DFT results

Q: What does PBEsol give for GeInSbSe4 (I-4m2)?
A: The crystal density is 5.978 g/cm³, the average distance from each atom to its closest neighbor is 2.700 Å, the cell parameter a is 5.643 Å, the length of lattice vector c is 10.91 Å and the average nearest-neighbor distance at the 6-coordinate In site is 2.782 Å.

Q: What does PET-OMat-S (machine-learned potential) give for AlCo6P4 (P-6m2) (remark: without LO-TO splitting)?
A: The highest Γ-point phonon frequency is 470 cm^-1.

Q: What does PBEsol+D3(BJ) give for In2Ga2PAs2Sb (Pmm2) (+1.6% uniaxial deformation along [001])?
A: The strain energy is 1.071 meV per atom and the applied uniaxial stress (σ > 0 for tension) is 0.929 GPa.

Q: What does PBE give for Cd4Se3Te (P3m1) ((0001)-plane biaxial strain: +1.2%)?
A: The strain energy is 1.709 meV per atom and the average in-plane stress (tensile positive) is 0.849 GPa.

Task: estimate the PET-OMAD-S+D3(BJ) (machine-learned potential) result for ε-InSe ((0001)-plane biaxial strain: -2.4%).
Answer: strain energy 8.525 meV per atom and average in-plane stress (tensile positive) -2.172 GPa

Q: What does AM05 give for hexagonal Fe3Sn (opposite spins on successive (0001) layers) (remark: doubtful: it includes the strain energy of another functional's geometry)?
A: The E − E_FM (reference started ferromagnetic) is 167.1 meV per Fe atom.

Q: What does SevenNet-0 (machine-learned potential) give for SnSi11 (C222) ((001)-plane biaxial strain: -1.6%)?
A: The strain energy is 3.232 meV per atom and the average in-plane stress (tensile positive) is -1.993 GPa.

Q: What does LDA give for ZnSiN2 (P-6m2)?
A: The lowest ω_opt(Γ) (< 0 if imaginary) is -236.4 cm^-1.

Q: What does PBE give for Li2BiSbO4 (Pmma)?
A: The conduction-band effective mass is 0.29 m_e.

Task: estimate the PET-OMAD-S (machine-learned potential) result for rocksalt SnC.
Answer: bulk modulus B 153 GPa

Q: What does LDA give for a sheet of ZnAl2S4?
A: The density of states within about 0.2 eV of the Fermi energy is 0.166 states/eV per atom.

Task: estimate the PET-OMAD-S (machine-learned potential) result for TaNb3N4 (Pmm2) ((001)-plane biaxial strain: -2%).
Answer: atomic volume 10 Å^3/atom

Task: estimate the SevenNet-0 (machine-learned potential) result for wurtzite CdTe (biaxially strained by +1% in the (0001) plane, cell otherwise fixed).
Answer: lowest ω_opt(Γ) (< 0 if imaginary) 31.15 cm^-1

Task: estimate the LDA result for NaRb3H4 (Pmmm) ([010] axis strained by +1%, remaining dimensions unchanged).
Answer: hole effective mass (harmonic mean over directions) 0.626 m_e

Q: What does WC give for GdPt3 (Pm-3m)?
A: The density of states within about 0.2 eV of the Fermi energy is 0.666 states/eV per atom, the average Fermi velocity is 4.176 10⁵ m/s, the degree of spin polarisation around E_F is -2.70 % and the maximum atom-resolved spin moment is 6.935 μB.

Task: estimate the PET-OMat-S (machine-learned potential) result for MgCuO2 (P-6m2) (remark: without LO-TO splitting).
Answer: highest Γ-point phonon frequency 545 cm^-1